Computed values

compound  space group  system  theory  remark  result
ScInSn2Al2O8  Pm  at a pressure of 3 GPa  PET-OMat-S (machine-learned potential)  -  V/N 12.5 Å3/atom
Cr3Ge  Pm-3n  -  PBEsol  without LO-TO splitting  top zone-centre optical mode 330 cm^-1
Al2S3  Cc  -4.5% biaxial strain parallel to (001), zero out-of-plane strain  PBEsol  doubtful  orientationally averaged effective hole mass (harmonic average) 0.905 m_0
Sn2NBr  -  2D slab, uniaxial strain of -0.8% in the sheet plane, transverse to the shortest primitive vector  WC  -  ionization potential (IP) 5.57 eV
Pb2SnTiO6  P4mm  -  PW91  -  calculated lowest direct band-gap energy E_dir 2.337 eV
RhNiAl2  P4/mmm  biaxially strained by -3.6% in the (001) plane  PBEsol  -  calculated E_gap 0.00 eV
WNbO4  Pmmm  -  PBE  -  V/N 11.6 Å3/atom
Ge4SiC3  P3m1  -  PBEsol  -  N(E) within ~0.2 eV of E_F 0.173 states/eV per atom
Os4GeSi3  R3  -  PBE  doubtful  average electron effective mass 1.26 m_0
WMoSSe3  P3m1  -  PBE  -  average electron effective mass 0.54 m_0
Rb2AgInCl6 double perovskite  Fm-3m  -  PET-OMAD-S (machine-learned potential)  -  V/N 27.4 Å3/atom
InAl2Sb3  P3m1  ε_[1-100] = +0.5%, uniaxial  PBE  -  E_strained − E_unstrained 0.167 meV per atom; uniaxial tensile stress (negative in compression) 0.335 GPa
BiVS4  P-6m2  ferromagnetic (10-10) sheets with alternating magnetization  PBE  -  N(E) within ~0.4 eV of E_F 0.720 states/eV per atom; maximum local spin moment 0.330 μB
Cd4Se3S  P-43m  -  rev-vdW-DF2  -  min. optical phonon freq. at Γ (imag. as negative) 24.91 cm^-1
Ruddlesden-Popper K3Mn2F7  -  -  r²SCAN  -  maximum local spin moment 4.590 μB
Cd2Hg2SSeTe2  Pmm2  -  r²SCAN  doubtful: the gap is so narrow that the bands may be crossed or inverted  calculated lowest direct band-gap energy E_dir 0.118 eV